Calculated properties

We ran rev-vdW-DF2 on manganese diffusing through bulk copper (remark: the same calculation in r2SCAN missed its lab check) and found that its activation energy including any defect formation is 1.80 eV.

When gaseous CoCl (name: cobalt monochloride) is calculated with binary-encounter-Bethe (BEB) theory on G0W0 levels//ωB97X-D3(BJ) (remark: not checked against measurements), the peak total electron-impact ionization cross section is 7.60 Å² and the electron energy at the peak of the ionization cross section is 92 eV.

We ran r2SCAN+rVV10 + harmonic transition-state theory on rescaled r2SCAN geometries and vibrations on interstitial F (F_{i}) diffusion in Ti2AlC (P63/mmc) (in the fastest direction, within the (001) plane, under 1 bar each of HF and H2, as if the solution stayed dilute and no compound formed) (remark: not checked against measurements; one saddle of the network is mostly a move of host atoms, with an assumed prefactor; beyond the dilute limit, so only a formal value) and found that its log10 of the permeability in atoms/(m s) (100 °C) is 12.0, its log10 of the permeability in atoms/(m s) (400 °C) is 14.6 and its log10 of the permeability in atoms/(m s) (800 °C) is 16.0.

We ran rev-vdW-DF2//r2SCAN+rVV10 on the etch step (*Ge)GeH2F → *GeH + GeHF(g) (GeHF leaving) on H-Ge(111) surface with each top Ge atom singly terminated (1.25 nm² cell) (remark: r2SCAN+rVV10 missed its lab check on desorption) and found that its reaction energy (to the separated products) is 1.52 eV.

We ran DD-r2SCAN on a Na dopant on a Ga site (Na_{Ga}) in beta-Ga2O3 (on the Ga site with 6 O neighbours at a mean 2.00 Å, net spin 0 μB at charge 0 and 1 μB at charge -1) (remark: a lower electronic state was found; one vibration describes it poorly; the host also self-traps holes; such barriers missed their lab check, and real ones can be far lower) and found that its classical capture barrier from the configuration-coordinate curves (hole capture at charge -1) is 0.65 eV.

When Ba-substituted polar orthorhombic ZrO2 with Ba on 6.25% of cation sites and 3.12% of the O sites vacant to compensate it ((001) film at -2% biaxial strain, one quasi-random Zr30Ba2O62 cell, uniform polarization reversal through the tetragonal structure) is calculated with HSE06 on r2SCAN+rVV10 geometries (remark: not checked against measurements; the tetragonal structure is distorted; the reversed state isn't stable), the barrier to reach the tetragonal phase is 32.1 meV per formula unit.

When Mn occupying Si sites at the coincidence-lattice interface of tetragonal WSi2(110) against Ti-terminated TiN(111) (one solute atom per 0.71 nm², matched at 4:9 surface cells, rotated by 0.2°, TiN strained by 1.2% and 0.4%) is calculated with RPBE (remark: the same calculation in r2SCAN missed its lab check; an idealized interface, with no sites tried inside the TiN; the conductor would break within itself first), the Rice-Wang change in the work of separation per solute atom (negative if embrittling) (solute on the WSi2 fracture surface) is -1.03 eV.

We ran r2SCAN-D4/SMD//B3LYP-D4 on the aqueous cleavage of the Si-C bond of SiF3-CH2CH2SiH3 (a cluster model of SiC or SiCO) by acid hydrolysis with H3O⁺ (3 further explicit waters, etchant at 1 mol/L, associative path) (remark: this method missed its lab check; probably too high, as the hydronium must stay beside the bond) and found that its Gibbs energy of the reactant complex relative to the separated reactants (25 °C) is 37.8 kJ/mol, its Gibbs energy of the intermediate relative to the separated reactants (adduct, 25 °C) is 65.5 kJ/mol, its Gibbs energy of the second transition state relative to the separated reactants (Si-O forms, Si-C breaks and 2 H transfers, 25 °C) is 161.1 kJ/mol and its Gibbs energy of the product complex relative to the separated reactants (25 °C) is -43.8 kJ/mol.

We ran DD-PBE0 on HSE06 geometries on the La-Ga pair (La_{Zr}–Ga_{Zr}) in monoclinic ZrO2 (P21/c) (charge -1, spin 1/2, about C1 symmetry, nucleus: Zr with 7 O at 2.07 to 2.22 Å, 2.18 Å from the atom with the most spin) (remark: this charge is never the stable one; the isotropic part lacks core polarization) and found that its axial ⁹¹Zr hyperfine coupling b (A∥ = a + 2b) is 0.27 MHz.

We ran rev-vdW-DF2 on an ordered monolayer of the thiol C7H8S (R-SH → RS* + H*, R = benzyl, H* on a surface anion) on bare (10-10) surface of GaN (3.04 molecules per nm², 1 per cell) (remark: this kind of calculation missed its lab check) and found that its monolayer thickness (from the uncoated surface's top atom to the molecules', not counting H) is 5.7 Å.

We ran r2SCAN + transition-state theory with a kT/h prefactor on an O vacancy near the interface of amorphous Al2O3 on ZnO(11-20) (3.8 Å into the ZnO from interface 1, total charge +2, reaction: H in the O vacancy + H on a nearby anion → the vacancy + H2) (remark: one path at one site in one model; not checked against measurements) and found that its log10 of the zero-point-corrected forward rate per second (at 125 °C) is -11.9, its log10 of the zero-point-corrected forward rate per second (at 400 °C) is -1.5, its log10 of the zero-point-corrected reverse rate per second (at 125 °C) is 6.4 and its log10 of the zero-point-corrected reverse rate per second (at 400 °C) is 9.3.

When a Pd dopant on an Al site (Pd_{Al}) in AlN (charge 0, spin 3/2, about C3v symmetry) is calculated with r2SCAN on HSE06 geometries, the net spin on all the Al atoms is 0.11 electrons, the net spin on all the N atoms is 1.52 electrons and the net spin on all the Pd atoms is 1.37 electrons.

When Hf on Al's site next to Si on Al's site in theta-Al2O3 (C2/m) (charge -1, spin 1/2, on the Al site with 4 O at a mean 1.77 Å and the Al site with 6 O at a mean 1.93 Å, about Cs symmetry, nucleus: Hf with 6 O at 2.03 to 2.35 Å, part of the defect and with the most spin) is calculated with DFT-HSE06, the net spin on the atom (in its Voronoi cell) is 0.306 electrons, the net s spin on the atom (in its PAW sphere) is 0.003 electrons, the net p spin on the atom (in its PAW sphere) is 0.007 electrons and the net d spin on the atom (in its PAW sphere) is 0.221 electrons.

When Sb on Hf's site in HfSiO4 (I41/amd) (charge 0, spin 1/2, about D2d symmetry, nucleus: Hf with 8 O at 2.11 to 2.26 Å, 6.59 Å from the atom with the most spin, mean of 4 alike) is calculated with DFT-HSE06 (remark: this charge is never the stable one), the net spin on the atom (in its Voronoi cell) is 0.001 electrons and the net d spin on the atom (in its PAW sphere) is 0.001 electrons.

We ran r2SCAN+rVV10 on a C atom (bonded to H, O and 2 C; one of 4 alike) of intact adsorbed Hf(OiPr)4 on hydroxylated monoclinic HfO2(-111), with 2.3 terminal OH and 2.3 bridging OH per nm² (coverage 0.57 per nm²) and found that its bond length C-H is 1.10 Å, its bond length C-O is 1.41 Å, its bond length C-C is 1.52 Å and its height above the adsorbate-free surface's top heavy atom is 3.9 Å.

When HCOOH* → HCO* + OH* on C2H5-precovered Ru(0001) (4.9 C2H5/nm²) (1.02 nm² cell) is calculated with optB88-vdW//rev-vdW-DF2 (remark: not checked against measurements; the layer has a lower arrangement that the search missed; the search may have missed a lower arrangement of the layer), the reaction energy (each species adsorbed separately) is -0.35 eV.

When the gas-phase silylation Cu(iPr-amd) + Si2Cl6 → Cu(SiCl3) + SiCl3N(C(CH3)(NCH(CH3)2))(CH(CH3)2) (iPr-amd: N,N'-diisopropylacetamidinate) is calculated with PW6B95-D3(BJ)//ωB97X-D3(BJ) (remark: not checked against measurements), the reaction enthalpy at 298 K is -106.2 kJ/mol.

When a polar Pca2_1 HfO2(001) slab between the (110) faces of two tungsten electrodes shorted together (8 cation planes thick, bcc W strained to fit the film, abrupt single-domain model, polarization counted from cubic fluorite, with 1/2 O added for each outermost cation at its top interface, polarized toward the top interface, at the interface that the polarization points toward) is calculated with r2SCAN+rVV10 (remark: not checked against measurements), the areal density of contacts from the film's O to the electrode's W is 17.8 per nm², the shortest length of contacts from the film's O to the electrode's W is 2.06 Å, the mean length of contacts from the film's O to the electrode's W is 2.15 Å, the areal density of contacts from the film's Hf to the electrode's W is 29.3 per nm², the shortest length of contacts from the film's Hf to the electrode's W is 2.88 Å and the mean length of contacts from the film's Hf to the electrode's W is 3.34 Å.

When the gas-phase ligand exchange ScBr3 + SiCl(CH3)3 → ScBr2Cl + SiBr(CH3)3 is calculated with r2SCAN-D4//ωB97X-D3(BJ) (remark: not checked against measurements), the reaction enthalpy at 298 K is 4.9 kJ/mol.

When a vanadium dopant on a Si site neighboring a Be dopant on a Si site in 4H-SiC (4H polytype, charge -2, spin 1/2, on the hexagonal site of Si and the quasi-cubic site of Si, about Cs symmetry, nucleus: Si with 4 C at 1.85 to 1.89 Å, 3.15 Å from the atom with the most spin, mean of 2 alike) is calculated with PBEsol on HSE06 geometries, the net spin on the atom (in its Voronoi cell) is 0.008 electrons.

When a free-standing (101) film of 5 cation layers cut from tetragonal (P42/nmc) Hf0.5Zr0.5O2 (indexed on a 3.6 × 3.6 × 5.2 Å cell, Hf and Zr in alternate planes, with 3 H2O taken up on each face per 45 Å² cell) is calculated with r2SCAN+rVV10 (remark: not checked against measurements; it may have no barrier to the lower form; sensitive to the arrangement of H; only metastable; the k-mesh can miss a band edge), the electron affinity (from the bulk band edge, face with the lower vacuum level) is 1.62 eV.

When Ni(CH3N(CH3)CH2C(CH3)O)(dmap) adsorbed on Al/Ni-terminated NiAl(110) precovered with 4.9 Al(CH3) per nm² (1.64 nm² cell, dmap: 1-dimethylamino-2-propoxide) is calculated with rev-vdW-DF2 (remark: this method missed its lab check on clean surfaces; close to its periodic image, so may depend on the cell's size), the formation energy (against Ni(s), CH4(g), H2O(g), NH3(g) and H2(g)) is 9.31 eV and the change in adsorption energy from the clean surface (positive if weaker) is 1.81 eV.

When Si–N bond cleavage by aqueous OH⁻ in the silicon nitride cluster model SiF3-NHSiH3 (2 further explicit waters, etchant at 1 mol/L, associative path) is calculated with PBE0-D3(BJ)/SMD//B3LYP-D4 (remark: this method missed its lab check), the Gibbs energy of the reactant complex relative to the separated reactants (25 °C) is -5.2 kJ/mol, the Gibbs energy of the first transition state relative to the separated reactants (Si-O forms and H transfer, 25 °C) is 21.0 kJ/mol, the Gibbs energy of the first intermediate relative to the separated reactants (adduct, 25 °C) is -78.6 kJ/mol, the Gibbs energy of the second transition state relative to the separated reactants (H transfer, 25 °C) is -26.7 kJ/mol, the Gibbs energy of the second intermediate relative to the separated reactants (adduct, 25 °C) is -26.4 kJ/mol and the Gibbs energy of the product complex relative to the separated reactants (25 °C) is -98.0 kJ/mol.

When the TiN/Al0.67Sc0.33N/TiN stack in short circuit ((0001)-oriented wurtzite film, Ti-terminated (111) electrodes) (8 cation planes thick, ordered alloy with zigzag chains of the rarer cation, rock-salt TiN strained to fit the film, single domain, with In in place of all the outermost cations at its top interface, polarized toward the top interface) is calculated with RPBE on r2SCAN+rVV10 geometries (remark: not checked against measurements; the electrode is strained by up to 5.6%; an interface reacted), the out-of-plane electric field in the film (negative if it opposes the polarization) is 3.3 MV/cm.